Ru(CO)5 adsorbed on Al-terminated RuAl(100) precovered with 5.0 C2H5 per nm², 1.61 nm² cell; rev-vdW-DF2; shortest bond from adsorbate Ru to surface Al 2.79 Å; shortest bond from adsorbate C to surface Ru 2.08 Å; shortest bond from adsorbate C to surface Al 2.18 Å; shortest bond from adsorbate O to surface Al 1.82 Å; longest Ru-C bond length within the adsorbate 2.13 Å; longest C-O bond length within the adsorbate 1.44 Å
Ru(hfac)2(CO)2 adsorbed on Ru(0001) precovered with 13.2 Al per nm², 1.59 nm² cell, hfac: hexafluoroacetylacetonate; rev-vdW-DF2 (remark: the surface itself rearranges; an adsorbed state may be short-lived; the search may have missed a lower arrangement of the layer); shortest bond from adsorbate Ru to surface Al 2.94 Å; shortest bond from adsorbate C to surface Al 2.04 Å; shortest bond from adsorbate O to surface Al 1.80 Å; longest Ru-C bond length within the adsorbate 1.94 Å; longest C-O bond length within the adsorbate 1.44 Å; longest Ru-O bond length within the adsorbate 2.33 Å